DFT results

the reaction Ti(N(CH3)2)2Cl2* → Ti(CH3NCH2)(N(CH3)2)Cl2* + H* on Al-terminated γ-TiAl(110) precovered with 7.3 Cl per nm² (surface cell area 1.37 nm²) was studied in rev-vdW-DF2 (remark: this method missed its lab check on clean surfaces' barriers; the surface itself rearranges; the layer rearranges into a lower form than its reference; the layer has a lower arrangement that the search missed; the barrier may be too high, as the path starts above the reactants' lowest state; counts from the reactant's rearranged layer; the top may be too high, as its layer is in a higher form than the reactant's; the search may have missed a lower arrangement of the layer; may include a further rebuilding of the surface; the layer is metastable; the barrier may be too low, as DFT didn't follow the whole path), where its forward activation barrier from the adsorbed reactant equals 0.94 eV. Within r2SCAN, a Zn atom (bonded to 4 O; 3.66 Å from the defect) (the higher in shift of 2 such) at an O vacancy holding one H (charge -1; as H on metal; the missing O was bonded to 1 In and 3 Zn; nearest metals Zn at 1.9 Å, Zn at 2.0 Å, Zn at 2.1 Å, In at 2.6 Å and Zn at 3.1 Å) in amorphous In-Zn oxide (In:Zn = 1:5) (remark: not checked against measurements; a learned potential made the glass; metals trap two of the electrons, and in HSE06 such forms are almost never as stable as charge +1; without the cell's charged background, about 0.2 eV higher per unit of positive charge; with the core hole its sign may differ) is found to have an initial-state Zn 1s core-level binding energy shift relative to the Zn average in the defect-free film of 0.03 eV and an initial-state chemical shift of the Zn 1s XPS binding energy from the same atom's defect-free value of 0.18 eV. N(CH3)2 transfer from Al(N(CH3)2)3Cl* to the Al-terminated NiAl(100) surface to give Al(N(CH3)2)2Cl* and N(CH3)2* was studied in RPBE//rev-vdW-DF2 (remark: this method puts whole depositions too far uphill), where its reaction energy E_rxn, non-interacting separate adsorbates equals -0.97 eV. An O atom (bonded to 1 In and 2 Ga; 2.60 Å from the defect) at an O vacancy (charge 0; the missing O was bonded to 3 In and 1 Ga; nearest metals Ga at 1.6 Å, In at 2.1 Å, In at 2.6 Å, In at 2.6 Å and Ga at 3.6 Å) in indium gallium oxide (amorphous, 1 In per 1 Ga) was studied in HSE06 on r2SCAN geometries (remark: such values missed their lab check; a learned potential made the glass; the sign means little, as η is near 1), where its ¹⁷O quadrupole coupling C_Q (eQV_zz/h) equals 3.42 MHz. The recoil ejection of MgCl from the surface of initially bare MgO(100), with O replaced by 2 Cl at 0.7 per nm² (15.18 eV recoil along the outward surface normal applied to MgCl as a unit, bridging ligands included, 4 Mg-O and 3 Cl-Mg surface bonds, Mg 2.45 Å beneath the topmost atom, 1.41 nm² supercell, T = 0 K, single MD trajectory) was studied in r2SCAN molecular dynamics, where its peak restoring force F_max on MgCl equals 4.30 eV/Å, its Δz of MgCl at F_max equals 1.48 Å, its MgCl desorption angle, measured from the normal as it comes clear equals 50 degrees, its surface-parallel component of the MgCl translational energy at escape equals 0.96 eV, its internal (rotational + vibrational) kinetic energy of the ejected MgCl as it comes clear equals 1.76 eV and its slab kinetic energy as MgCl clears the surface equals 1.16 eV. orthorhombic Lu7Pd2Te2 (Imm2, #44) (r2SCAN-optimized geometry with lattice parameters a < c < b) was studied in HSE06, where its ρ₀λ product along a (constant mean free path approximation) equals 11.7 ×10⁻¹⁶ Ω m², its ρ₀λ product along b (constant mean free path approximation) equals 161 ×10⁻¹⁶ Ω m², its (ρ₀λ)_c, constant mean free path equals 78.8 ×10⁻¹⁶ Ω m² and its ρ·λ (constant-MFP model, with ρ taken as 3/Tr σ) equals 28.8 ×10⁻¹⁶ Ω m². H on P's site in zinc-blende AlP (F-43m) (neutral, H relaxed off the site, like an interstitial beside a vacancy) was studied in PBEsol (partly with r2SCAN force constants) + T-matrix (remark: not checked against measurements), where its lowest resonant phonon-scattering frequency, sharp or broad, from the scattering phase shifts equals 2.2 THz. the oxidative addition (OA) saddle point of the gas-phase reaction RuCl2(CO)2 + SiH2Cl2 → Ru(SiH2Cl)Cl3(CO)2 (on the triplet surface) was studied in ωB97X-V, where its imaginary frequency ν‡ (absolute value) equals 110 cm^-1, its sum of Hirshfeld charges on the atoms of the first reactant equals 0.08 e and its spin density summed over the first reactant's atoms equals 1.56. Within HSE06-D3(BJ)//r2SCAN+rVV10, the reaction Sc(CO)2* + 3 F* → Sc vacancy + ScF3(CO)2(g) at a top Sc atom (originally bonded to 6 F) on ScF3(100) at its sixfold site (1.62 nm² cell) (remark: not checked against measurements; a state may be metastable; includes a rearrangement of the surface; the vacancy's form may be peculiar to r2SCAN+rVV10) is found to have a ΔE_des of the etch product of 3.54 eV. the transfer of one hydrogen atom from Co(CH2CHCH2)(CO)3* to the surface, leaving Co(CH2CHCH)(CO)3*, on CoSi(100) (Co/Si-terminated, 2.6 preadsorbed N(CH3)2/nm²) (surface cell area 1.56 nm²) was studied in rev-vdW-DF2 (remark: this method missed its lab check on clean surfaces' barriers; an adsorbed state may be short-lived), where its forward activation barrier from the adsorbed reactant equals 0.34 eV. An O atom (bonded to 4 Zn; 3.37 Å from the defect) at an O vacancy (charge +2; the missing O was bonded to 4 Zn; nearest metals Zn at 2.1 Å, Zn at 2.4 Å, Zn at 2.5 Å, Zn at 2.5 Å and Zn at 3.0 Å) in amorphous Ga-Zn oxide (Ga:Zn = 1:5) was studied in HSE06 on r2SCAN geometries (remark: such values missed their lab check; a learned potential made the glass), where its ¹⁷O quadrupole coupling C_Q (eQV_zz/h) equals 1.51 MHz. Within transition-state theory with Eckart tunneling on PW6B95-D3(BJ)//ωB97X-D3(BJ) (ωB97X-V for some structures), the gas-phase ligand exchange W((CH3)3CN)2(N(CH3)2)2 + AlH3 → WH((CH3)3CN)2(N(CH3)2) + AlH2(N(CH3)2) (remark: not checked against measurements; in ωB97M-V at 300 °C it's limited by collisions, so only an upper bound; overstated, as the saddle lies below the reactants; the pair may be trapped as a complex) is found to have a log10(k∞/cm³ molecule⁻¹ s⁻¹) at 100 °C of -9.4, a log10(k∞/cm³ molecule⁻¹ s⁻¹) at 200 °C of -9.3, a log10(k∞/cm³ molecule⁻¹ s⁻¹) at 300 °C of -9.3 and a log10(k∞/cm³ molecule⁻¹ s⁻¹) at 400 °C of -9.3. Li on Ga's site next to Si on Ga's site in wurtzite GaN (P63mc) (charge -1, atom: N with 1 Si at 1.72 Å, 2 Ga at 1.93 Å and 1 Li at 2.13 Å, 1.7 Å from the defect) was studied in r2SCAN ΔSCF (remark: such values missed their lab check), where its N 1s BE shift vs. pristine crystal equals -0.77 eV, its N 1s BE shift due to initial-state effects, relative to the perfect lattice equals -1.06 eV and its core-hole screening component of the nitrogen 1s XPS chemical shift vs. the defect-free crystal equals 0.29 eV. Within optB88-vdW//rev-vdW-DF2, Cl adatom on Ru(0001) precovered with 5.9 Cl atoms per nm² (surface cell area 1.02 nm²) (remark: the same calculation in rev-vdW-DF2 missed its lab check on clean surfaces) is found to have an adsorption energy (negative values indicate binding) of -3.39 eV and a change in adsorbate binding energy from the clean surface (positive = weakened, negative = strengthened) of 0.54 eV. Within LAK with a full core hole on r2SCAN geometries, an O atom (of a hydroxyl; neighbours Ga at 2.09 Å (which has 5 O), In at 2.23 Å (5 O), In at 2.35 Å (6 O); H at 1.007 Å; 1.01 Å from the defect) at interstitial H (charge +1; as a hydroxyl; nearest metals Ga at 2.3 Å, In at 2.4 Å, In at 2.6 Å, Ga at 2.7 Å and In at 2.9 Å) in indium gallium oxide (amorphous, 1 In per 2 Ga) (spectral broadening 1 eV, measured ZnO peak used as the energy calibration standard) (remark: such values missed their lab check; a learned potential made the glass) is found to have a X-ray absorption onset E_onset at the O K edge (0.25 Mb criterion) of 533.19 eV, an O K-edge absorption centroid position in the 528–548 eV window of 539.61 eV, a position of the 1st of 3 absorption peaks at the O K edge of 534.4 eV, a hν at the 2nd of 3 O K-edge absorption maxima of 536.5 eV and an O K-edge photoabsorption peak location (no. 3 of 3) of 540.2 eV. Within r2SCAN+rVV10, Sr-Ti codoped zincblende AlN with 8.33% and 8.33% of the cations replaced, respectively (unstressed, disorder represented by a single Al40Sr4Ti4N48 quasirandom cell) (remark: not checked against measurements) is found to have an energy above the wurtzite phase of 46.8 meV per formula unit. Within r2SCAN on HSE06 geometries, F on O's site next to Si on Ge's site in α-quartz GeO2 (P3121) (charge 0, spin 1/2, about C1 symmetry, nucleus: F with 1 Si at 1.60 Å, part of the defect, 2.54 Å from the atom with the most spin) (remark: this charge is never the stable one; in a test radical the isotropic part was over 25% off the all-electron value) is found to have a ¹⁹F isotropic hyperfine interaction A_iso of 666 MHz and an anisotropic ¹⁹F hyperfine constant b (A∥ = a + 2b) of 90.9 MHz. Within DD-r2SCAN, S on P's site next to a vacancy of In in zinc-blende InP (F-43m) (in its lowest form at each charge) is found to have an Ω_rel for q = -2 with EF at the valence-band maximum of -18.3 Å3, a relaxation volume in charge state -2 with the Fermi level at the conduction band minimum of -46.4 Å3, a change in formation energy per unit tensile biaxial strain in the (001) plane for charge state -2 with the Fermi level at the valence band maximum of 74 meV/%, a lowest slope of formation energy vs. tensile strain among defect orientations, uniaxial stress along [110], charge -2, Fermi level at the valence band maximum of 33 meV/% and a max. dE_f/dε over orientations (uniaxial stress ∥ [110], tensile ε > 0, q = -2, EF = E_VBM) of 41 meV/%. gaseous WOCl4(thf)⁻ (doublet, anion of: tetrachlorooxo(tetrahydrofuran)tungsten) was studied in ωB97X-D3(BJ), where its unpaired spin population on each chlorine from Hirshfeld analysis equals 0.05 and its Hirshfeld spin population on the tetrahydrofuran ligand equals 0.01. The arsenic–magnesium complex (As_Si–Mg_Si) in 4H-carborundum (P63mc, #186) (S = 1 defect in 4H, Q = +1, occupying Si_h and Si_k, ~Cs symmetry) was studied in PBEsol on HSE06 geometries (remark: such values missed their lab check; not corrected for spin contamination; values under 150 MHz may be the supercell's), where its axial ZFS DSS from the spin-spin interaction alone equals 1372 MHz and its magnitude of the zero-field splitting parameter E (spin-spin contribution only) equals 62 MHz. An ordered monolayer of the phosphonic acid C8H19O3P (R-PO(OH)2 → RPO3H* + ½ H2, R = octyl) on bare CoSi2(111), ending in a Si-Co-Si trilayer (4.1 molecules per nm², 2 per cell) was studied in rev-vdW-DF2 (remark: this kind of calculation missed its lab check; such changes were mostly too negative; a packing that reacted further is lower, so the layer may not last; a proton has passed between the heads, so the equation gives their average form; includes a rearrangement of the surface), where its work function shift relative to the uncoated surface equals -2.80 eV. Silver diffusion by exchange with a vacancy in tetragonal N3Nb4 (I4/mmm, #139) (on the Nb sublattice, in a pair with one Nb vacancy) was studied in optB86b-vdW on r2SCAN geometries (remark: the same calculation in r2SCAN missed its lab check), where its activation energy of diffusion at a fixed vacancy concentration equals 3.15 eV. the reaction N2H4* → 2 NH2* on Ir(111) precovered with 7.8 F per nm² (1.03 nm² cell) was studied in RPBE//rev-vdW-DF2 (remark: not checked against measurements), where its reaction energy E_rxn, non-interacting separate adsorbates equals -0.14 eV. The carbon–hydrogen complex (C_O–H_i) in polar orthorhombic hafnium dioxide (Pca21, #29) (charge +3, at a 3-fold site of O, C1 symmetry, atom: the defect's H, with 1 C and 2 Hf as neighbours) was studied in r2SCAN, where its Einstein wavenumber ν̃_E in the stiffest direction with the remaining atoms held fixed equals 2923 cm^-1, its middle principal Einstein frequency of the atom with the rest of the lattice held fixed equals 1326 cm^-1 and its ν̃_E (softest axis, all other atoms fixed) equals 1072 cm^-1. An In atom (neighbours O at 2.12, 2.13, 2.14, 2.14 and 2.15 Å; H at 2.07 Å; nearest metal Zn at 2.92 Å; 2.07 Å from the defect) at an O vacancy holding one H (charge 0; as H on metal; the missing O was bonded to 3 In; nearest metals Ga at 2.0 Å, In at 2.3 Å, In at 2.3 Å, In at 2.6 Å and In at 3.7 Å) in amorphous In-Ga-Zn oxide (In:Ga:Zn = 4:1:1) was studied in r2SCAN (remark: not checked against measurements; a learned potential made the glass; the structure isn't a minimum in HSE06; it may ionize in a larger cell; this method's Ga and In couplings were 30 to 70% too small in two measured radicals; the isotropic part lacks core polarization; this form is never the stable one in HSE06), where its isotropic hyperfine parameter a for In-115 equals 122 MHz, its principal hyperfine parameter Aii of ¹¹⁵In (smallest in magnitude) equals 107 MHz, its principal ¹¹⁵In hyperfine coupling constant of intermediate magnitude equals 109 MHz and its strongest principal hyperfine coupling to the indium-115 nucleus equals 150 MHz. Within rev-vdW-DF2//r2SCAN+rVV10, the reaction HBr(g) → HBr(surface, split or whole) on HBr-covered hexagonal La2O3(0001) (3.3 HBr per nm², starting from the bare surface) (1.20 nm² surface cell) (remark: not checked against measurements; a rebuilt layer, which a real surface needn't reach) is found to have a mean energy change of the reaction on going from zero to this coverage of -2.16 eV and an average reaction energy from 1.7 per nm² to this coverage of -2.42 eV. a single titanium atom on the (110) face of vanadium was studied in transition-state theory on RPBE with PBEsol's prefactor (remark: the same calculation in r2SCAN+rVV10 missed its lab check on barriers; the slab's magnetism may be an artefact), where its hop frequency per pathway in the second easiest direction at 25 °C equals 3.5e+10 s⁻¹ and its hop frequency per pathway in the second easiest direction at 100 °C equals 8.8e+10 s⁻¹. Within r2SCAN+rVV10, ZrO2 (polar orthorhombic Pca2₁) doped with In on 6.25% of the cation sublattice and charge-balanced by vacancies on 1.56% of O sites (on a (111) polar-phase template at +2% epitaxial strain, in its own energetically favored orientation, one Zr30In2O63 quasirandom configuration) is found to have an average AIM (Bader) charge of In of 1.99 e, an average AIM (Bader) charge of Zr of 2.69 e and an average AIM (Bader) charge of O of -1.34 e. The magnesium–hydrogen complex (Mg_Ga–H_i) in gallium monophosphide (GaP) (charge 0, Cs symmetry, atom: the defect's Mg, with 1 H and 3 P as neighbours) was studied in r2SCAN (remark: the cell may be too small), where its Einstein wavenumber ν̃_E in the stiffest direction with the remaining atoms held fixed equals 366 cm^-1, its middle principal Einstein frequency of the atom with the rest of the lattice held fixed equals 347 cm^-1 and its ν̃_E (softest axis, all other atoms fixed) equals 189 cm^-1. Within HSE06, an O atom (bonded to 3 Hf at 1.98 to 2.16 Å; 1.6 Å from the defect's centre; 0.9 Å into the amorphous HfO2 from the SiO2/HfO2 interface nearest the channel's upper face) at an O vacancy (charge 0; 1.6 Å into the amorphous HfO2 from the SiO2/HfO2 interface nearest the channel's upper face) in a stack of HfO2 on SiO2/Si(001) (remark: one small model of the interface; atoms move off their sites; the defect has rebonded away from its first site) is found to have an O IAO charge (ground state) of -0.69 e. SiH3(NiPr2) adsorbate on a bare β-Si3N4(0001) slab (intact molecule, surface coverage 0.67 nm^-2) was studied in HSE06-D3//r2SCAN+rVV10 (remark: not checked against measurements; the surface is metastable, as it has a lower form; at best metastable, as a reacted form is lower in r2SCAN+rVV10), where its E_ads (negative for stable adsorption) equals -1.99 eV. An O atom (bonded to 2 In and 2 Zn at 1.90 to 2.31 Å) in amorphous In-Zn oxide (In:Zn = 1:1) (defect-free, quenched sample 5) was studied in r2SCAN (remark: such values missed their lab check; a learned potential made the glass), where its ¹⁷O quadrupole coupling C_Q (eQV_zz/h) equals 1.57 MHz and its η (EFG) equals 0.25.